Calculations on cubic Ta(110)/hexagonal Zr3Al3C5(0001) with r²SCAN+rVV10 yield a work per unit area to separate the interface into two free surfaces of 3.29 J m⁻², a shortest interatomic distance across the interface of 2.69 Å and a work function difference (Ta minus Zr3Al3C5) of 2.05 eV.
Calculations on tetragonal ZnSnAs2(110)/tetragonal AgInSe2(110) with r²SCAN+rVV10 yield a reversible work per unit area to separate the interface into two free surfaces of 1.23 J m⁻², a shortest interatomic distance across the interface of 2.52 Å and a dipole at the interface of -0.21 eV.
Calculations on F-43m AlAs(100) on I-42d CaGeN2(001) with r²SCAN+rVV10 yield a work per unit area to separate the interface into two free surfaces of 3.49 J m⁻², a shortest interatomic distance across the interface of 1.91 Å and an interfacial dipole energy of 2.65 eV.
Calculations on molybdenum disilicide-type MoSi2(101) with a TiN(001) overlayer with r²SCAN+rVV10 yield a reversible work per unit area to separate the interface into two free surfaces of 1.88 J m⁻², an interfacial work of adhesion (bounded above by 2γ of the metal) of 1.88 J m⁻², an angle of contact of 87 ° and an interfacial separation of 1.91 Å.
Calculations on cubic Li(100)/rhombohedral MgCN2(01-12) with r²SCAN+rVV10 (remark: this method failed a lab check: work of separation) yield a work per unit area to separate the interface into two free surfaces of 0.39 J m⁻².
Calculations on Zr-terminated aluminium diboride-type ZrB2(0001) with a Pb(111) overlayer with r²SCAN+rVV10 yield a reversible work per unit area to separate the interface into two free surfaces of 2.59 J m⁻², an interfacial work of adhesion (bounded above by 2γ of the metal) of 0.93 J m⁻², an angle of contact of 0 ° and an interfacial separation of 2.61 Å.
With r²SCAN+rVV10, we obtain for rhombohedral Bi(01-12)/tetragonal Zr3GeO8(103) (remark: this method failed a lab check: work of separation) a work per unit area to separate the interface into two free surfaces of 0.50 J m⁻².
With r²SCAN+rVV10, we obtain for orthorhombic W2C(010)/cubic InP(110) (remark: this method failed a lab check: work of separation) a work per unit area to separate the interface into two free surfaces of 2.64 J m⁻².
With r²SCAN+rVV10, we obtain for tetragonal Ag2ZnSnS4(001)/cubic Mg3P2(100) a work per unit area to separate the interface into two free surfaces of 0.81 J m⁻², a shortest interatomic distance across the interface of 2.40 Å and an interfacial dipole energy of 0.98 eV.
Calculations on I4/mcm W2B(001) on P63/mmc CuAlO2(10-10) with r²SCAN+rVV10 (remark: this method failed a lab check: work of separation) yield a work per unit area to separate the interface into two free surfaces of 2.37 J m⁻².
Calculations on monoclinic Te2O5(001)/rhombohedral NaScO2(0001) with r²SCAN+rVV10 yield a work per unit area to separate the interface into two free surfaces of 1.28 J m⁻², a shortest interatomic distance across the interface of 2.03 Å and an interfacial dipole energy of 5.42 eV.
Calculations on I41/a SrMoO4(001) on Fm-3m NaCl(100) with r²SCAN+rVV10 yield a work per unit area to separate the interface into two free surfaces of 0.61 J m⁻², a shortest interatomic distance across the interface of 2.26 Å and an interfacial dipole energy of 0.69 eV.
Calculations on tetragonal PrOI(001)/cubic SrO(100) with r²SCAN+rVV10 yield a work per unit area to separate the interface into two free surfaces of 0.25 J m⁻², a shortest interatomic distance across the interface of 3.62 Å and an interfacial dipole energy of -0.02 eV.
With r²SCAN+rVV10, we obtain for P63/mmc Ti3SiC2(0001) on Cmc21 MoP2(010) a work per unit area to separate the interface into two free surfaces of 3.52 J m⁻², a shortest interatomic distance across the interface of 2.30 Å and a work function difference (Ti3SiC2 minus MoP2) of -0.07 eV.
Calculations on P63/mmc Ti3Al(0001) on Pnma BaCu2S2(100) with r²SCAN+rVV10 (remark: this method failed a lab check: work of separation) yield a work per unit area to separate the interface into two free surfaces of 3.23 J m⁻².
With r²SCAN+rVV10, we obtain for P63/mmc Ru(10-10) on I41/a SrMoO4(101) (remark: this method failed a lab check: work of separation) a work per unit area to separate the interface into two free surfaces of 0.87 J m⁻².